DFT results

At the LAK on r²SCAN geometries level, an O atom (bonded to 1 In and 3 Zn; 2.89 Å from the defect) at an O vacancy (charge +2; the missing O was bonded to 1 In and 3 Zn; nearest metals Zn at 2.3 Å, Zn at 2.3 Å, Zn at 2.5 Å, In at 2.5 Å and Zn at 3.0 Å) in amorphous oxide of In and Zn in the atomic ratio 1:1 (remark: such values missed their lab check; a learned potential made the glass) shows a ¹⁷O quadrupole coupling C_Q (eQV_zz/h) of 2.09 MHz.

According to r2SCAN, an O atom (bonded to 3 Ga; 2.72 Å from the defect) at an O vacancy holding one H (charge -1; as H on metal; the missing O was bonded to 3 Ga; nearest metals Ga at 1.1 Å, Ga at 1.6 Å, Ga at 2.5 Å, Ga at 3.1 Å and Ga at 3.4 Å) in amorphous-phase Ga$_2$O$_3$ (remark: such values missed their lab check; a learned potential made the glass; metals trap two of the electrons, and in HSE06 such forms are almost never as stable as charge +1) has a ¹⁷O quadrupole coupling C_Q (eQV_zz/h) of 6.51 MHz and an asymmetry parameter of the nuclear quadrupole interaction of 0.33.

At the LAK on r²SCAN geometries level, an O atom (bonded to 2 Ga and 1 Zn at 1.82 to 1.97 Å) in amorphous In-Ga-Zn oxide (In:Ga:Zn = 1:1:2) (defect-free, quenched sample 5) (remark: such values missed their lab check; a learned potential made the glass) shows a ¹⁷O quadrupole coupling C_Q (eQV_zz/h) of 5.41 MHz.

According to LAK on r²SCAN geometries, an O atom (bonded to 3 In and 1 Ga; 3.63 Å from the defect) at interstitial H (charge -1; as a hydroxyl; nearest metals In at 2.6 Å, In at 2.7 Å, Ga at 2.9 Å, Ga at 3.0 Å and Ga at 3.2 Å) in amorphous oxide of In and Ga in the atomic ratio 1:2 (remark: such values missed their lab check; a learned potential made the glass; metals trap two of the electrons, and in HSE06 such forms are almost never as stable as charge +1; includes a lasting rearrangement of the glass) has a ¹⁷O quadrupole coupling C_Q (eQV_zz/h) of 2.36 MHz.

According to r²SCAN with semicore states, an O atom (bonded to 1 In, 1 Ga and 1 Zn at 1.92 to 2.05 Å) in amorphous In-Ga-Zn-O (In:Ga:Zn = 1:3:2) (defect-free quenched configuration #7) (remark: such values missed their lab check; a learned potential made the glass) has a ¹⁷O quadrupole coupling C_Q (eQV_zz/h) of -3.93 MHz.

According to LAK on r²SCAN geometries, an O atom (bonded to 2 In, 1 Ga and 1 Zn at 1.96 to 2.16 Å) in amorphous In-Ga-Zn-O (In:Ga:Zn = 1:2:1) (defect-free quenched configuration #2) (remark: such values missed their lab check; a learned potential made the glass) has a ¹⁷O quadrupole coupling C_Q (eQV_zz/h) of 1.62 MHz.

According to HSE06 on r²SCAN geometries, an O atom (bonded to 4 Zn; 2.76 Å from the defect) at an O vacancy holding two H (charge 0; as two H on metals; the missing O was bonded to 2 Ga and 1 Zn; nearest metals Ga at 1.7 Å, Zn at 1.9 Å, Ga at 2.9 Å, Zn at 3.4 Å and Zn at 3.6 Å) in amorphous Ga-Zn oxide (Ga:Zn = 1:5) (remark: such values missed their lab check; a learned potential made the glass; includes a lasting rearrangement of the glass) has a ¹⁷O quadrupole coupling C_Q (eQV_zz/h) of 2.85 MHz.

According to HSE06 on r²SCAN geometries, an O atom (bonded to 1 In, 1 Ga and 1 Zn at 1.85 to 2.14 Å) in InGaZnO$_4$ in a low-density amorphous state at 5.53 g/cm³ (defect-free quenched configuration #3) (remark: such values missed their lab check; a learned potential made the glass) has a ¹⁷O quadrupole coupling C_Q (eQV_zz/h) of 5.47 MHz.

At the r²SCAN with semicore states level, an O atom (bonded to 1 In and 2 Ga at 1.85 to 2.14 Å) in amorphous In-Ga-Zn-O (In:Ga:Zn = 4:2:3) (defect-free quenched configuration #6) (remark: such values missed their lab check; a learned potential made the glass) shows a ¹⁷O quadrupole coupling C_Q (eQV_zz/h) of 4.84 MHz.

At the HSE06 on r²SCAN geometries level, an O atom (bonded to 1 In and 2 Ga; 2.90 Å from the defect) at interstitial H (charge +1; as a hydroxyl; nearest metals Ga at 2.4 Å, Zn at 2.6 Å, In at 2.7 Å, Ga at 2.8 Å and In at 2.9 Å) in amorphous In-Ga-Zn-O (In:Ga:Zn = 2:2:1) (remark: such values missed their lab check; a learned potential made the glass) shows a ¹⁷O quadrupole coupling C_Q (eQV_zz/h) of 5.48 MHz.

According to HSE06 on r²SCAN geometries, an O atom (bonded to 1 In and 3 Zn; 3.04 Å from the defect) at interstitial H (charge -1; as a hydroxyl; nearest metals Zn at 2.3 Å, In at 2.5 Å, Zn at 2.5 Å, In at 2.6 Å and Ga at 2.7 Å) in amorphous In-Ga-Zn-O (In:Ga:Zn = 2:1:2) (remark: such values missed their lab check; a learned potential made the glass; it may ionize in a larger cell; metals trap two of the electrons, and in HSE06 such forms are almost never as stable as charge +1; includes a lasting rearrangement of the glass) has a ¹⁷O quadrupole coupling C_Q (eQV_zz/h) of 1.71 MHz.

According to r²SCAN with semicore states, an O atom (bonded to 3 In and 1 Ga at 1.87 to 2.52 Å) in amorphous In-Ga-Zn-O (In:Ga:Zn = 3:1:2) (defect-free quenched configuration #1) (remark: such values missed their lab check; a learned potential made the glass; the sign means little, as η is near 1) has a ¹⁷O quadrupole coupling C_Q (eQV_zz/h) of -3.04 MHz.

According to r2SCAN, an O atom (bonded to 1 In and 3 Zn at 1.91 to 2.09 Å) in amorphous oxide of In and Zn in the atomic ratio 1:2 (defect-free quenched configuration #2) (remark: such values missed their lab check; a learned potential made the glass) has a ¹⁷O quadrupole coupling C_Q (eQV_zz/h) of 2.38 MHz and an asymmetry parameter of the nuclear quadrupole interaction of 0.24.

According to LAK on r²SCAN geometries, an O atom (of a hydroxyl; neighbours Ga at 1.96 Å (which has 4 O), In at 2.27 Å (6 O), In at 2.30 Å (6 O); H at 1.001 Å; 1.0 Å from the defect) at interstitial H (charge +1; as a hydroxyl; nearest metals Zn at 2.4 Å, In at 2.6 Å, Ga at 2.6 Å, In at 2.8 Å and In at 3.1 Å) in amorphous In-Ga-Zn oxide (In:Ga:Zn = 5:1:3) (remark: such values missed their lab check; a learned potential made the glass) has a ¹⁷O quadrupole coupling C_Q (eQV_zz/h) of -5.11 MHz and an asymmetry parameter of the nuclear quadrupole interaction of 0.14.

At the r²SCAN with semicore states level, an O atom (bonded to 2 Ga and 2 Zn at 1.91 to 2.06 Å) in amorphous Ga-Zn oxide (Ga:Zn = 5:1) (defect-free, quenched sample 2) (remark: such values missed their lab check; a learned potential made the glass) shows a ¹⁷O quadrupole coupling C_Q (eQV_zz/h) of 3.14 MHz.

At the HSE06 on r²SCAN geometries level, an O atom (bonded to 2 In and 2 Zn; 3.81 Å from the defect) at interstitial H (charge +1; as a hydroxyl; nearest metals Ga at 2.4 Å, In at 2.7 Å, In at 2.8 Å, Ga at 2.9 Å and Zn at 3.0 Å) in amorphous In-Ga-Zn oxide (In:Ga:Zn = 2:1:1) (remark: such values missed their lab check; a learned potential made the glass) shows a ¹⁷O quadrupole coupling C_Q (eQV_zz/h) of -2.66 MHz.

According to LAK on r²SCAN geometries, an O atom (bonded to 3 In; to 4 In without the defect; 2.69 Å from the defect) at an O vacancy holding one H (charge +1; as H on metal; the missing O was bonded to 3 In and 1 Ga; nearest metals In at 2.1 Å, In at 2.4 Å, In at 2.5 Å, Ga at 3.2 Å and Ga at 3.4 Å) in amorphous In-Ga oxide (In:Ga = 3:1) (remark: such values missed their lab check; a learned potential made the glass; includes a lasting rearrangement of the glass) has a ¹⁷O quadrupole coupling C_Q (eQV_zz/h) of 4.63 MHz.

According to r2SCAN, an O atom (bonded to 1 In and 3 Zn; 3.87 Å from the defect) at interstitial H (charge +1; as a hydroxyl; nearest metals Zn at 2.4 Å, Zn at 2.4 Å, In at 2.5 Å, Zn at 2.8 Å and In at 2.9 Å) in amorphous In-Ga-Zn oxide (In:Ga:Zn = 5:1:6) (remark: such values missed their lab check; a learned potential made the glass) has a ¹⁷O quadrupole coupling C_Q (eQV_zz/h) of 1.52 MHz and an asymmetry parameter of the nuclear quadrupole interaction of 0.86.

At the LAK on r²SCAN geometries level, an O atom (bonded to 3 Ga at 1.85 to 1.89 Å) in amorphous oxide of Ga and Zn in the atomic ratio 2:1 (defect-free quenched configuration #2) (remark: such values missed their lab check; a learned potential made the glass) shows a ¹⁷O quadrupole coupling C_Q (eQV_zz/h) of 5.88 MHz.

According to HSE06 on r²SCAN geometries, an O atom (bonded to 4 In; 3.04 Å from the defect) at interstitial H (charge -1; as a hydroxyl; nearest metals In at 2.7 Å, In at 2.8 Å, In at 2.8 Å, In at 2.8 Å and In at 2.9 Å) in amorphous oxide of In and Zn in the atomic ratio 5:1 (remark: such values missed their lab check; a learned potential made the glass; metals trap two of the electrons, and in HSE06 such forms are almost never as stable as charge +1; includes a lasting rearrangement of the glass) has a ¹⁷O quadrupole coupling C_Q (eQV_zz/h) of 1.48 MHz.

According to r2SCAN, an O atom (bonded to 1 Ga and 2 Zn; 3.64 Å from the defect) at interstitial H (charge +1; as a hydroxyl; nearest metals Ga at 2.4 Å, Zn at 2.5 Å, Zn at 2.6 Å, Ga at 2.8 Å and Zn at 3.1 Å) in amorphous oxide of Ga and Zn in the atomic ratio 1:2 (remark: such values missed their lab check; a learned potential made the glass) has a ¹⁷O quadrupole coupling C_Q (eQV_zz/h) of 4.52 MHz and an asymmetry parameter of the nuclear quadrupole interaction of 0.14.

According to LAK on r²SCAN geometries, an O atom (bonded to 1 In and 3 Zn; 3.03 Å from the defect) at interstitial H (charge -1; as a hydroxyl; nearest metals Zn at 2.4 Å, Zn at 2.5 Å, Zn at 2.6 Å, Zn at 2.6 Å and Zn at 2.7 Å) in amorphous In-Zn oxide (In:Zn = 1:3) (remark: such values missed their lab check; a learned potential made the glass; it may ionize in a larger cell; metals trap two of the electrons, and in HSE06 such forms are almost never as stable as charge +1; the sign means little, as η is near 1) has a ¹⁷O quadrupole coupling C_Q (eQV_zz/h) of -1.61 MHz.

According to HSE06 on r²SCAN geometries, an O atom (bonded to 4 In; 3.39 Å from the defect) at interstitial H (charge -1; as a hydroxyl; nearest metals In at 2.6 Å, Ga at 2.7 Å, In at 2.7 Å, In at 2.7 Å and In at 2.8 Å) in amorphous In-Ga-Zn oxide (In:Ga:Zn = 10:1:1) (remark: such values missed their lab check; a learned potential made the glass; it may ionize in a larger cell; metals trap two of the electrons, and in HSE06 such forms are almost never as stable as charge +1) has a ¹⁷O quadrupole coupling C_Q (eQV_zz/h) of 1.42 MHz.

According to LAK on r²SCAN geometries, an O atom (bonded to 3 In and 1 Zn; 3.47 Å from the defect) at an O vacancy holding two H (charge +2; as one H on metal and a hydroxyl; the missing O was bonded to 2 In and 2 Zn; nearest metals In at 2.0 Å, Zn at 2.1 Å, In at 2.7 Å, Zn at 3.3 Å and Zn at 3.4 Å) in amorphous oxide of In and Zn in the atomic ratio 2:1 (remark: such values missed their lab check; a learned potential made the glass) has a ¹⁷O quadrupole coupling C_Q (eQV_zz/h) of -2.00 MHz.